First-principles data

Within DFT (r2SCAN), ordered LaZnSi<sub>0.25</sub>Ge<sub>0.75</sub> (space group No. 5) is found to have a density of electronic states g(E) within roughly 0.4 eV on either side of the Fermi level of 0.490 states/eV per atom, a shear modulus (VRH average) of 55.45 GPa, a Young's modulus (Voigt–Reuss–Hill average) of 133.6 GPa, a maximum zone-centre vibrational frequency of the computational cell of 328.1 cm^-1, a Poisson's ratio from the Hill-averaged bulk and shear moduli of 0.204 and a longitudinal sound speed in the polycrystalline material of 4.821 km/s.
Within LDA+SOC, InNi<sub>4</sub>U (space group No. 216) is found to have a density of electronic states g(E) within roughly 0.4 eV on either side of the Fermi level of 1.429 states/eV per atom.
Within DFT-PBEsol, an Ir substitutional on Zn in NTi<sub>2</sub>Zn (space group No. 194) (site fraction 1/8) is found to have a density of electronic states g(E) within roughly 0.4 eV on either side of the Fermi level of 0.592 states/eV per atom.
A neutral Pt monovacancy in BBa<sub>2</sub>Pt<sub>6</sub>Sb (space group No. 166) (supercell of 30 atoms) was studied in rev-vdW-DF2, where its density of electronic states g(E) within roughly 0.4 eV on either side of the Fermi level equals 0.440 states/eV per atom.
Within TM, a Ru substitutional on Ir in BaIn<sub>9</sub>Ir<sub>2</sub> (space group No. 191) (site fraction 1/4) is found to have a density of electronic states g(E) within roughly 0.4 eV on either side of the Fermi level of 0.243 states/eV per atom.
Neutral antisite Pd on the Fe sublattice (site 4 of 4) in Fe<sub>15</sub>Pd (space group No. 221) (supercell of 32 atoms) was studied in DFT-PBEsol, where its density of electronic states g(E) within roughly 0.4 eV on either side of the Fermi level equals 0.975 states/eV per atom, its DOS spin polarization near E<sub>F</sub> equals 6.76 %, its total spin moment per cell equals 69.48 Bohr magnetons and its maximum atom-resolved spin moment equals 2.430 Bohr magnetons.
ordered Hf<sub>0.5</sub>Zr<sub>1.5</sub>TaN<sub>3</sub> (space group No. 8) was studied in HISS, where its density of electronic states g(E) within roughly 0.4 eV on either side of the Fermi level equals 0.265 states/eV per atom.
A Fe substitutional on Au in NiAs-type AuSn (site fraction 1/16) was studied in DFT-PBEsol, where its density of electronic states g(E) within roughly 0.4 eV on either side of the Fermi level equals 0.394 states/eV per atom, its DOS spin polarization near E<sub>F</sub> equals -18.70 %, its total spin moment per cell equals 2.133 Bohr magnetons and its maximum atom-resolved spin moment equals 2.077 Bohr magnetons.
Within DFT-PBEsol, Nb<sub>3</sub>Ta<sub>2</sub>Zr (space group No. 123) is found to have a density of electronic states g(E) within roughly 0.4 eV on either side of the Fermi level of 1.429 states/eV per atom.
Heusler Co<sub>2</sub>MnSi was studied in DFT (LDA), where its density of electronic states g(E) within roughly 0.4 eV on either side of the Fermi level equals 0.497 states/eV per atom, its DOS spin polarization near E<sub>F</sub> equals 28.09 % and its maximum atom-resolved spin moment equals 2.833 Bohr magnetons. In the lab, it shows an ordered moment of 3.6 μB (L21, for Mn).
Within HSE06+D3(BJ), a Re substitutional on Ta (14-fold site) in SeTa<sub>2</sub> (space group No. 129) (site fraction 1/16) is found to have a density of electronic states g(E) within roughly 0.4 eV on either side of the Fermi level of 0.462 states/eV per atom.
Within r2SCAN+rVV10, a neutral W monovacancy in D022 Ni<sub>3</sub>W (supercell of 36 atoms) is found to have a density of electronic states g(E) within roughly 0.4 eV on either side of the Fermi level of 0.596 states/eV per atom.
A neutral native Ti interstitial in Se<sub>3</sub>Ti<sub>2</sub> (space group No. 11) (supercell of 30 atoms) was studied in DFT (LDA), where its density of electronic states g(E) within roughly 0.4 eV on either side of the Fermi level equals 0.791 states/eV per atom.
Sn substituting for Bi in Cu2InBi2Se2O4 (space group I4/mmm) (1 in 8) was studied in hybrid DFT (HSE06), where its density of electronic states g(E) within roughly 0.4 eV on either side of the Fermi level equals 0.169 states/eV per atom.
Within hybrid DFT (HSE06), a neutral interstitial C atom in Mg<sub>2</sub>NSnY (space group No. 123) (supercell of 30 atoms) is found to have a density of electronic states g(E) within roughly 0.4 eV on either side of the Fermi level of 0.066 states/eV per atom.
Hf<sub>5</sub>MoSi<sub>4</sub> (space group No. 83) was studied in DFT (r2SCAN), where its density of electronic states g(E) within roughly 0.4 eV on either side of the Fermi level equals 0.425 states/eV per atom.
A neutral Mg vacancy in MgSn3 (space group I4/mmm) (32-atom cell) was studied in DFT-PBEsol, where its density of electronic states g(E) within roughly 0.4 eV on either side of the Fermi level equals 0.517 states/eV per atom.
Within SCAN+rVV10, Ca substituting for Nb in D022 NbAl3 (space group I4/mmm) (1 in 9) is found to have a density of electronic states g(E) within roughly 0.4 eV on either side of the Fermi level of 0.201 states/eV per atom.
Within HSEsol, Al<sub>2</sub>C<sub>2</sub>Ti<sub>3</sub>V (space group No. 164) is found to have a density of electronic states g(E) within roughly 0.4 eV on either side of the Fermi level of 0.285 states/eV per atom.
Within optB86b-vdW, Al<sub>4</sub>CuRh<sub>3</sub> (space group No. 47) is found to have a density of electronic states g(E) within roughly 0.4 eV on either side of the Fermi level of 0.363 states/eV per atom.
Within hybrid DFT (HSE06), a Fe substitutional on Pd (site 2 of 2) in Pd<sub>3</sub>PtTe<sub>8</sub> (space group No. 164) (site fraction 1/9) is found to have a density of electronic states g(E) within roughly 0.4 eV on either side of the Fermi level of 0.316 states/eV per atom.
V substituting for Ti in Ti3Cr2Si3 (space group P63/mcm) (1 in 12) was studied in r2SCAN+SOC, where its density of electronic states g(E) within roughly 0.4 eV on either side of the Fermi level equals 0.745 states/eV per atom.
Within DFT-PBEsol, As<sub>2</sub>Ba<sub>2</sub>BiPd<sub>4</sub>Sb (space group No. 63) (remark: doubtful: it relaxed to a cell whose proportions differ from the given one's by over 8%) is found to have a density of electronic states g(E) within roughly 0.4 eV on either side of the Fermi level of 0.439 states/eV per atom and a ΔE<sub>mix</sub> vs. I4/mmm BaPd<sub>2</sub>AsSb and I4/mmm BaPd<sub>2</sub>AsBi of 1.903 meV/atom.
ordered OsOBr<sub>0.5</sub>Cl<sub>1.5</sub> (space group No. 5) was studied in rev-vdW-DF2 (remark: doubtful), where its density of electronic states g(E) within roughly 0.4 eV on either side of the Fermi level equals 0.268 states/eV per atom.